CdCoCl4 in C2/m, no. 12, 2D sheet, thickness of 2 layers by rev-vdW-DF2 => magnetization M 0.50 Bohr magnetons per atom
hexagonal close-packed Ni(0001) slab, 8.0 Å thick layer by LDA => magnetization M 0.60 Bohr magnetons per atom
CaMnO3 in Pnma, (100) surface, 8.0 Å film by LDA (remark: not the ground state) => magnetization M 0.60 Bohr magnetons per atom
HfTiVN3(0 1 0) slab in Imm2, no. 44, 8.7 Å thick layer by r2SCAN (remark: doubtful) => magnetization M 0.24 Bohr magnetons per atom
hexagonal MnNiGe in P63/mmc, (11-20) surface, 4.1 Å film by LDA => magnetization M 1.27 Bohr magnetons per atom
PdNi3 in P21/m, (010) surface, 7.2 Å film by PBEsol => magnetization M 0.61 Bohr magnetons per atom
CeCu2SiGe in I4mm by PBE => magnetization M 0.09 Bohr magnetons per atom
pyrochroite H2MnO2 in P-3m1, sheet, 1 layer by LDA (remark: not the ground state) => magnetization M 1.00 Bohr magnetons per atom
RuCoNi in P21/m, (100) surface, 8.7 Å film by PBE => magnetization M 0.73 Bohr magnetons per atom
CoCu3(1 1 0) slab in P4/mmm, no. 123, 7.0 Å thick layer by PBEsol => magnetization M 0.43 Bohr magnetons per atom
SrCaHfRuO6 in I-4 by rSCAN => magnetization M 0.20 Bohr magnetons per atom
rutile MnF2 in P42/mnm, (001) surface, 9.9 Å film by HSE03 (remark: not the ground state) => magnetization M 1.67 Bohr magnetons per atom
Pr in Fm-3m, no. 225 by revPBE => magnetization M 1.87 Bohr magnetons per atom
FeNiB2(0 1 0) slab in Pmc2_1, no. 26, 7.8 Å thick layer by r2SCAN => magnetization M 0.45 Bohr magnetons per atom
CoAgCu in I4mm, no. 107 by PW91 => magnetization M 0.54 Bohr magnetons per atom
LiCu2F5 in Cmcm by revPBE => magnetization M 0.25 Bohr magnetons per atom